DFT results

HISS gives a Ge vacancy (V_{Ge}) in quartz-type germanium oxide (M_tot = 0 μ_B at q = -2, M_tot = 1 μ_B at q = -3, metastable state at q = -2) (remark: a lower electronic state was found; one charge is never the lowest (negative U); an unsure charge correction; such values missed their lab check) a reorganisation energy λ for q = -2, starting at the q = -3 equilibrium geometry of 5.53 eV. RPBE//r2SCAN+rVV10 gives the removal of one surface atom as NH3(g) on AlN(0001), with three F for every four top Al atoms, after adsorbing 6.0 HF per nm² (1.00 nm² cell) (remark: not checked against measurements; a rebuilt layer, which a real surface needn't reach; an upper bound; the polar slab has an unscreened field) a removal energy at the easiest site found, with any ligands taken from the surface of 1.67 eV. DD-PBE0 on HSE06 geometries gives the W–O complex (W_{Hf}–O_{i}) in ordered Hf0.5Zr0.5O2 (#7) (polar orthorhombic phase, Hf and Zr in alternate (001) planes, charge -1, spin 1/2, about C1 symmetry, nucleus: W with 7 O at 1.85 to 2.24 Å, part of the defect and with the most spin) (remark: transition-metal guests' couplings missed their lab check; much of the isotropic part may be the PAW potential's error; the PAW potential made test molecules' isotropic parts too large; the orbital term is left out, and may be large; the isotropic part lacks core polarization) an A_iso(¹⁸³W) of -185 MHz. DFT-r2SCAN predicts that the F–Sr complex (F_{O}–Sr_{Zr}) in monoclinic zirconium oxide (#14) (-1 charge state, on the oxygen site with 3 zirconium neighbors between 2.05 and 2.16 Å) has a Bader partial charge q on one oxygen atom lying 4.6 Å from the defect center of -1.35 e.